{"formula": "Al4GaPAs4", "sg": "R3m", "xc": "GFN1-xTB (tight binding)", "lowest optical phonon at the zone centre (negative if imaginary) [cm⁻¹]": 37.71}
{"formula": "L12 FePd3", "sg": "Pm-3m", "case": "(110) in-plane biaxial strain of +4.5%, no out-of-plane cell relaxation", "xc": "r²SCAN", "lowest optical phonon at the zone centre (negative if imaginary) [cm⁻¹]": 85.09}
{"formula": "CaCdBi", "sg": "I4/mmm", "xc": "HSE12+SOC", "volume [Å³/atom]": 28.7}
{"formula": "Cs2Rb2BeAsP", "sg": "R3m", "case": "(0001) biaxial strain, ε = +0.75%", "xc": "PBEsol", "energy relative to the unstrained cell [meV/atom]": 0.441, "mean in-plane stress, positive in tension [GPa]": 0.244}
{"formula": "Rh2CdZn3", "sg": "Cmmm", "xc": "PBEsol", "volume [Å³/atom]": 14.2}
{"formula": "CdZn2Te3", "sg": "P3m1", "xc": "SCAN0", "calculated band gap [eV]": 2.58}
{"formula": "SnPtS2Te2", "sg": "P2/m", "case": "-3.6% uniaxial deformation along [100]", "xc": "HSE06+D3(BJ)", "volume [Å³/atom]": 23.3}
{"formula": "InGa2N3", "sg": "Imm2", "xc": "PET-OMat-S (machine-learned potential)", "mean lattice thermal conductivity at 300 K [W/(m K)]": 70.88, "mean lattice thermal conductivity at 300 K with a single isotope of each element [W/(m K)]": 78.68}
{"formula": "Li2ThGeSe3S", "sg": "Pm", "xc": "PET-MAD-S 1.6 (machine-learned potential)", "energy of formation [eV/atom]": -1.39}
{"formula": "Zn2VO4", "sg": "C2/m", "xc": "PBEsol+DMFT", "largest lasting moment of a d shell in the paramagnet [μB]": 1.000, "largest instantaneous moment of a d shell [μB]": 1.529}
{"formula": "CdZnGe2Bi4", "sg": "I-4", "case": "(001) biaxial strain, ε = -1.5%", "xc": "PBEsol", "remark": "without LO-TO splitting", "top optical phonon [cm-1]": 188}
{"formula": "Sr4N2ClI", "sg": "R-3m", "xc": "PET-OMat-S (machine-learned potential)", "lowest optical phonon at the zone centre (negative if imaginary) [cm⁻¹]": 39.45, "mean lattice thermal conductivity at 300 K [W/(m K)]": 2.314, "lattice thermal conductivity across the c axis at 300 K [W/(m K)]": 2.962, "lattice thermal conductivity along the c axis at 300 K [W/(m K)]": 1.018, "mean lattice thermal conductivity at 300 K with a single isotope of each element [W/(m K)]": 2.325}